Calculated properties

PBEsol predicts that Cd3Hg2Te5 (No. 44) has an energy of formation of -0.28 eV per atom.

r2SCAN predicts that Ge2PbCl7F (No. 8) (remark: doubtful: it includes the strain energy of another functional's geometry) has an energy of formation of -1.21 eV per atom.